tantalum nitride Ta₂N in P3̄m1, isolated [21̄1̄0] nanowire with a diameter of 1.15 nm, made, 24 atoms/cell, cell formula Ta₁₆N₈, 300 K, I ∥ wire axis
functional: r2SCAN
remark: not checked against measurements; magnetic here, unlike the bulk, perhaps spuriously
ballistic conductance at E − EF = -0.2 eV: 5.33 G₀
ballistic conductance at E − EF = -0.1 eV: 5.25 G₀
ballistic conductance at E − EF = +0.1 eV: 4.91 G₀
ballistic conductance at E − EF = +0.2 eV: 6.40 G₀

B diffusion along the coherent interface of Rh(111) with Ru(0001), matched at 1:1 surface cells, rotated by 0°, Ru strained by -0.6% and -0.6%
functional: PBEsol
remark: the same calculation in r2SCAN missed its lab check; an idealized interface
Q ∥ [1̄01] (incl. any defect formation): 2.24 eV
Q ∥ [12̄1] (incl. any defect formation): 2.24 eV
activation energy in the easiest direction minus the bulk value: -0.06 eV
Qgb,min − Q_bulk + E_seg: -0.13 eV

Ru(EtCp)2 adsorbed on Al-terminated RuAl(100) precovered with 6.2 CH3 per nm², surface cell area 1.61 nm²
functional: optB88-vdW//rev-vdW-DF2
remark: the same calculation in rev-vdW-DF2 missed its lab check on clean surfaces
chemisorption or physisorption energy (negative if bound): -1.01 eV

monoclinic ZrO₂ in P2₁/c, Y–C defect pair (YZr–CO), charge +2, spin 1/2, on the O site with 3 Zr at a mean 2.09 Å, about C1 symmetry, nucleus: Zr with 7 O at 2.10 to 2.23 Å, 2.93 Å from the atom with the most spin
functional: HSE06
remark: the isotropic part is numerically unsure by about 3 MHz; the isotropic part lacks core polarization
isotropic hyperfine parameter a for zirconium-91: -10.8 MHz

the reaction SiH3CH3* → CH3* + SiH3* on Ni-terminated δ-Ni2Si(100) (axes b < a < c) precovered with 13.4 Si per nm², 1.05 nm² cell
functional: RPBE//rev-vdW-DF2
remark: the surface itself rearranges; it binds differently on the clean surface; the clean surface's value is doubtful
change in apparent activation energy relative to the clean surface, both measured from the gas phase: 1.82 eV

low-quartz SiO₂(0001) with 9.7 geminal silanols per square nanometre, in which 9.7 OH per square nanometre have been exchanged for F, one impact of a neutral 50 eV Ar atom, incident along the surface normal, aim point 0.1 Å from the topmost Si, trajectory 0.91 Å from F (1.3 Å above the top) and 0.10 Å from a top Si, T = 0 K
functional: r2SCAN
remark: not checked against measurements; one trajectory, not a mean
ΔE from the pre-impact slab and free projectile to the relaxed slab and everything that left it, at rest: 7.91 eV

intermediate in the aqueous cleavage of the Si-O bond of Si(OH)2-O in the ring Si(OH)2O(SiH2O)3 (a cluster model of SiO2) by F⁻ with NH4⁺, 3 further explicit waters, etchant at 1 mol/L, its parts already together, associative path; at this point: adduct
functional: B3LYP-D4/C-PCM
silicon–oxygen separation along the bond to the leaving group: 1.679 angstrom
length of the new Si-F bond: 1.778 angstrom
bond angle between the newly attached and departing groups: 89 degrees

am-In₂O₃, In atom (bonded to 5 O; 3.11 Å from the defect) at an O vacancy holding one H (charge +1; as H on metal; the missing O was bonded to 3 In; nearest metals In at 2.1 Å, In at 2.2 Å, In at 2.3 Å, In at 3.1 Å and In at 3.2 Å)
functional: LAK on r2SCAN geometries
remark: such values missed their lab check, which had only other elements; a learned potential made the glass
indium-115 quadrupolar coupling C_Q: -271 MHz

ZrO₂ + 12.5 at.% Ga (cation basis), orthorhombic Pbca, antipolar, with 3.12% of O sites empty to balance the dopant charge, in-plane lattice fixed to the polar phase's (111) plane at 0% biaxial strain, most stable orientation of this phase, one Zr₂₈Ga₄O₆₂ special quasirandom structure
functional: r2SCAN+rVV10
average AIM (Bader) charge of Ga: 2.00 e
average AIM (Bader) charge of Zr: 2.68 e
average AIM (Bader) charge of O: -1.34 e

Ge(100)-(2×1), with one OH and one H on each dimer, and every OH on the same side of the row, band of the N-C stretch of CH2 bonded to C and N (mixed with the C-C stretch of CH3 bonded to C; rock of CH3 bonded to C; 2 modes per cell) at the reacting site after the step O-H* + Hf(NEtMe)4 → O-Hf(NEtMe)3* + HNEtMe, 1.3 nm² cell
functional: rev-vdW-DF2
remark: not checked against measurements; the product may have lower forms
absolute IR intensity A per cell (E-field perpendicular to the surface): 2.6 km/mol

gaseous Se(OiPr)2, name: diisopropoxoselenium
functional: binary-encounter-Bethe (BEB) theory on G0W0 levels//ωB97X-D3(BJ)
remark: not checked against measurements
electron-impact total ionization cross section (TICS) at 10 eV: 0.328 Å²
electron-impact total ionization cross section (TICS) at 12 eV: 1.04 Å²
electron-impact total ionization cross section (TICS) at 15 eV: 3.34 Å²
electron-impact total ionization cross section (TICS) at 20 eV: 8.84 Å²
electron-impact total ionization cross section (TICS) at 30 eV: 16.9 Å²
electron-impact total ionization cross section (TICS) at 50 eV: 23.7 Å²

Si(111), each top Si atom capped by one F, after adsorption of 1.7 F nm⁻², reaction HF(g) → F(surface) + 1/2 H2(g), 1.15 nm² surface cell
functional: HSE06//r2SCAN+rVV10
remark: r2SCAN+rVV10 missed its lab check on metals; a rebuilt layer, which a real surface needn't reach
mean ΔE_rxn from zero up to this coverage: -0.27 eV

grain-boundary diffusion of Re along the Σ11 (113)[11̄0] symmetric tilt boundary of fcc Rh
functional: r2SCAN
remark: this method missed its lab check
Q ∥ [11̄0] (incl. any defect formation): 2.83 eV
Q ∥ [332̄] (incl. any defect formation): 3.94 eV

(110)-stacked superlattice of perovskite-structured SrTiO₃ and SrZrO₃, 1/3 stacking of cation planes, stress-free, space group P21, pseudocubic axes a ≤ b, single domain, 0 K, fixed strain
functional: r2SCAN+rVV10 with PBEsol's Born charges and ε∞
remark: not checked against measurements; the cell is polar, so this may be a frozen ferroelectric's response; omits the quantum motion that keeps real SrTiO3 non-polar
average static permittivity ⟨εs⟩: 38.1
ε⊥(ω = 0) normal to the layers: 44.5
a-axis static dielectric constant: 41.8
static permittivity in the b direction: 41.8
c-axis static κ: 30.7

CHOH(ads) on F-precovered Ru(0001) with an F areal density of 11.8 × 10^14 cm⁻², surface cell area 1.02 nm²
functional: rev-vdW-DF2
remark: this method missed its lab check on clean surfaces; an adsorbed state may be short-lived
change in adsorption energy relative to the clean surface (positive = weaker binding): 0.20 eV

gaseous InCl2(hfac), name: dichloro(hexafluoroacetylacetonato)indium
functional: binary-encounter-Bethe (BEB) theory on Hartree-Fock orbitals with an ωB97M-V threshold
remark: this method missed its lab check
total electron ionization (EI) cross-section maximum: 23.0 Å²

Ru₂Al₃ intermetallic in I4/mmm, Pᵢ migration
functional: PBEsol on rescaled r2SCAN geometries
remark: not checked against measurements
energy barrier to diffusion parallel to the (001) plane uncorrected for zero-point vibrations: 1.25 eV
diffusion barrier in the (001) plane with r2SCAN zero-point correction: 1.23 eV

monoclinic HfO₂, Y–S defect pair (YHf–SO), charge 0, spin 1/2, on the O site with 3 Hf at a mean 2.08 Å, about C1 symmetry, nucleus: O with 3 Hf at 2.11 to 2.24 Å and 1 Y at 2.32 Å, 2.92 Å from the atom with the most spin
functional: HSE06
remark: this charge is never the stable one
Np↑ − Np↓ in the atom's PAW sphere: 0.028 electrons

an As vacancy near the interface of pseudomorphic In0.5Ga0.5P on GaAs(001), 2.1 Å into the GaAs from interface 1, at a site bonded to 4 Ga, Fermi level at the VBM of GaAs, against grey As
functional: r2SCAN
remark: one site in one model; the defect moves or rebonds away from this site; not converged with the cell's size; not checked against measurements
formation energy (q = -3): 5.67 eV

zinc-blende AlAs in F-43m, vacancy of As next to interstitial H, charge +2, C3v symmetry, atom: the defect's H, with 1 Al as neighbours
functional: r2SCAN
maximum eigenvalue of the atom's 3×3 on-site Hessian block (all other atoms frozen): 8.46 eV/Å²
second-largest eigenvalue of the single-atom Hessian (all other atoms frozen): 1.01 eV/Å²
minimum principal value of the onsite force-constant tensor Φii (all other atoms clamped): 1.00 eV/Å²
H − D isotopic difference in harmonic zero-point vibrational energy (ZPVE): 46 meV

amorphous 2:1:1 indium-gallium-zinc oxide, In atom (neighbours O at 2.09, 2.12, 2.17 and 2.25 Å; H at 1.79 Å; nearest metal Ga at 2.90 Å; 1.79 Å from the defect) at an O vacancy holding one H (charge -1; as H on metal; the missing O was bonded to 1 In, 2 Ga and 1 Zn; nearest metals Ga at 1.6 Å, Ga at 1.6 Å, Zn at 2.1 Å, In at 2.1 Å and In at 3.7 Å)
functional: r2SCAN
remark: such values missed their lab check, which had only other elements; a learned potential made the glass; it may ionize in a larger cell; metals trap two of the electrons, and in HSE06 such forms are almost never as stable as charge +1
indium-115 quadrupolar coupling C_Q: -244 MHz
asymmetry parameter of the nuclear quadrupole interaction: 0.88

interstitial H in amorphous In-Sn-Zn oxide (In:Sn:Zn = 4:1:1), 150-atom sample no. 1, Fermi level at the conduction band minimum, against ½H2
functional: HISS
remark: a learned potential made the glass; not checked against measurements; includes a lasting rearrangement of the glass
formation energy E_f at the most favorable site for OH with two neighboring trapped electrons at charge -1: 0.00 eV

theta-Al₂O₃, N–N defect pair (NO–NO), charge +1, spin 1/2, on the O site with 3 Al at a mean 1.79 Å and the O site with 3 Al at a mean 1.79 Å, about C2h symmetry, nucleus: O with 3 Al at 1.76 to 1.88 Å, 2.96 Å from the atom with the most spin, mean of 4 alike
functional: PBEsol on HSE06 geometries
remark: this charge is never the stable one
isotropic ¹⁷O hyperfine constant A_iso: -0.49 MHz
¹⁷O anisotropic hfi parameter (A∥ − a)/2: -2.17 MHz
¹⁷O nuclear quadrupole coupling e²Qq/h: 2.45 MHz
local spin population from Voronoi analysis: 0.013 electrons

Cu2O in Pn-3m, Cl on O's site next to N on O's site, in its lowest form at each charge
functional: HSE06
remark: not checked against measurements
relaxation volume in charge state +1 with the Fermi level at the valence band maximum: 15.6 Å^3
relaxation volume for q = +1, EF at the CBM: 19.4 Å^3

amorphous 2:3:1 indium-gallium-zinc oxide, O atom (neighbours Ga at 1.86 Å (which has 4 O), In at 2.08 Å (5 O), In at 2.09 Å (6 O)), pristine, quenched model 5
functional: r2SCAN
remark: not checked against measurements; a learned potential made the glass
initial-state contribution to the O 1s binding energy shift from the average over O atoms in the defect-free film: -0.18 eV

amorphous In-Ga oxide (In:Ga = 1:2), O atom (bonded to 1 In and 2 Ga; 3.89 Å from the defect) at an O vacancy holding one H (charge -1; as H on metal; the missing O was bonded to 3 Ga; nearest metals Ga at 1.9 Å, Ga at 2.1 Å, Ga at 2.4 Å, Ga at 2.7 Å and Ga at 3.4 Å)
functional: HSE06 on r2SCAN geometries
remark: such values missed their lab check; a learned potential made the glass; it may ionize in a larger cell; metals trap two of the electrons, and in HSE06 such forms are almost never as stable as charge +1
C_Q (e²qQ/h) of ¹⁷O: 5.34 MHz

aqueous-phase Si–N bond cleavage by H2O in the silicon nitride model cluster Si(NH₂)₃-NH₂, no further explicit waters, etchant at 1 mol/L, associative path
functional: ωB97M-V/SMD//B3LYP-D4
remark: this method missed its lab check
electronic energy of the reactant complex relative to the isolated reactants: -21.7 kJ/mol
electronic energy of TS1 (Si–O bond formation and H transfer) relative to the separated reactants: 63.9 kJ/mol
E_elec rel. to isolated reactants (INT, adduct): -41.4 kJ/mol
electronic energy of the second transition state (Si–N bond breaking) with respect to the isolated reactants: -29.5 kJ/mol
ΔE_elec of the product complex vs. separated reactants: -68.6 kJ/mol

the aqueous half-reaction [Cu(CH5N)(H2O)5]²⁺ + e⁻ ⇌ [Cu(CH5N)(H2O)3]⁺ + 2 H2O, ligand, in any protonation state: methylamine
functional: PBE0-D3(BJ)/SMD//B3LYP-D4 with no outer waters and a literature proton hydration energy
remark: the same calculation in ωB97M-V/SMD missed its lab check; the method's mean absolute error on like measurements is 0.38 V
standard reduction potential vs. SHE: 0.47 V

the gas-phase ligand exchange Co(tmeda)Cl2 + SiH3N(CH3)2 → Co(N(CH3)2)(tmeda)Cl + SiH3Cl, tmeda: tetramethylethylenediamine
functional: ωB97X-D3(BJ)
ΔS_rxn at 298 K and 1 bar: -14.5 J/(mol K)
reaction zero-point energy change ΔE_ZPE: -3.7 kJ/mol

SiH(GeH₃)₂–GeH₃ + H2O (aqueous Si–Ge cleavage assisted by H₃PO₄, SiGe cluster model), with 3 extra water molecules treated explicitly, 1 mol L⁻¹ etchant, direct pathway involving no adduct
functional: PBE0-D3(BJ)/SMD//B3LYP-D4
remark: this method missed its lab check; the change with temperature is unreliable; ωB97M-V's barriers for Ge and SiGe are far above those from measured etch rates
log₁₀(k_TST/s⁻¹) per bond (80 °C, [etchant] = 1 M): -8.5
log₁₀(k_TST/s⁻¹) per bond (160 °C, [etchant] = 1 M): -6.4

Ir(111)-(2×2) with 0.25 ML of O in fcc sites, surface O atom (bonded to 3 Ir, and to B of the adsorbate; level with the adsorbate-free surface's top heavy atom) beside intact adsorbed BMe3, adsorbate coverage of 0.98 per nm²
functional: PBEsol ΔSCF on r2SCAN+rVV10 geometries
remark: its lab check passed, but had no case like this
O 1s binding energy (referenced to the Fermi level, calibrated to one measured line): 530.99 eV

the reaction SiH2I2* → SiHI2* + H* on Co/Si-terminated CoSi(100) precovered with 1.9 (EtCp) per nm², 1.56 nm² cell
functional: rev-vdW-DF2
length of the breaking Si-H bond in the transition state: 2.42 angstrom
TS imaginary mode frequency with a frozen slab (absolute value): 440 1/cm
net Bader charge on the adsorbate in the activated complex: -0.34 e
ΔE_ZPE‡ for the forward reaction: -0.06 eV